Simulation summary

We ran DD-PBE0 on HSE06 geometries on gallium-site iron paired with a missing nitrogen atom in wurtzite GaN [P63mc] (charge +1, spin 5/2, about Cs symmetry, nucleus: Ga with 4 N at 1.94 to 1.97 Å, 3.18 Å from the atom with the most spin, mean of 2 alike) (remark: the isotropic part lacks core polarization) and found that its Fermi contact term for ⁶⁹Ga is 8.67 MHz and its Ga-69 dipolar hyperfine constant A_dip (A∥ = A_iso + 2A_dip) is 1.18 MHz.
We ran r²SCAN on HSE06 geometries on Mg on Zn's site next to a vacancy of Zn in InGaZnO4 [P2/m] (Ga and Zn ordered in rows, charge -1, spin 1/2, about C1 symmetry, nucleus: Ga with 4 O at 1.82 to 1.89 Å, 2.39 Å from the atom with the most spin) (remark: this charge is never the stable one; the isotropic part lacks core polarization; in a test radical the isotropic part was over 25% off the all-electron value) and found that its Fermi contact term for ⁶⁹Ga is -54.2 MHz and its Ga-69 dipolar hyperfine constant A_dip (A∥ = A_iso + 2A_dip) is 0.99 MHz.
We ran r²SCAN on HSE06 geometries on a native oxygen interstitial paired with a native oxygen interstitial in β-Ga2O3 (charge +1, spin 1/2, about C1 symmetry, nucleus: Ga with 6 O at 1.92 to 2.08 Å, 2.94 Å from the atom with the most spin) (remark: this charge is never the stable one; the isotropic part lacks core polarization; in a test radical the isotropic part was over 25% off the all-electron value) and found that its Fermi contact term for ⁶⁹Ga is -22.8 MHz and its Ga-69 dipolar hyperfine constant A_dip (A∥ = A_iso + 2A_dip) is 0.17 MHz.